DFT results

[r2SCAN] trigonal Al₂CuPt₃ (space group P3m1, No. 156), (0001) plane strained biaxially by +1.2%: lowest q = 0 optical phonon frequency ν_opt (minus sign if imaginary) = 34.71 cm^-1
[PBEsol] CsKWO2F4 (space group Cm), -1.5% biaxial strain in the (001) plane: volume = 17.7 Å3/atom
[LDA] tetragonal Ga₅IrSc (space group P4/mmm, No. 123): DOS near EF (about ±0.2 eV) = 0.316 states/eV per atom
[HSE06] rhombohedral BiScBa₂O₆ (space group R3̄, No. 148), (0001) plane strained biaxially by -1% (remark: doubtful): volume = 14.4 Å3/atom
[PBEsol] CuGa2PSe2 (space group I-4m2): compression modulus = 75 GPa
[r2SCAN] Cd6SSe2Te3 (space group Pm): formation energy from the elements = -0.66 eV/atom
[PBEsol] tetragonal IrRuHfY (space group I4/mmm, No. 139): formation energy from the elements = -0.71 eV/atom
[HISS] monoclinic PbSn₂Si₅ (space group Cm, No. 8): volume = 25.1 Å3/atom